DFT results

Compound  Symmetry  Method  Remark  Result
Sr5Ga6O14  P21/c  r2SCAN meta-GGA  -  slope of Eg versus pressure 41.7 meV/GPa; calculated band gap volume deformation potential -3.94 eV; calculated V(∂Eg^dir/∂V) -3.97 eV; inverse volume compressibility 94.5 GPa
BaCuCmSe3  Cmcm  r2SCAN+rVV10 shifted to the HSE06 gap  -  calculated absorption onset relative to the band gap 0.62 eV; optical absorption edge at 10 μm⁻¹ (direct transitions only) 3.08 eV; direct optical absorption coefficient α at λ = 589 nm 0.024 per μm; ideal solar cell efficiency η (thickness L = 0.5 μm, direct absorption) 9.8 %
Pd9In2Bi  P4/mmm  r2SCAN meta-GGA  metallic, and in good metals electrons carry most of the heat  bulk-to-shear modulus ratio 3.56; speed of longitudinal sound waves 4.25 km/s; S-wave velocity VS 1.92 km/s; mean sound velocity vm 2.16 km/s; θD 254 K; κL,min 0.70 W/m·K
CaLa2InC  P4/mmm  r2SCAN meta-GGA  -  mean Bader charge on calcium atoms 1.33 e; mean Bader charge on lanthanum atoms 1.33 e; mean Bader charge on indium atoms -1.98 e; mean Bader charge on carbon atoms -2.00 e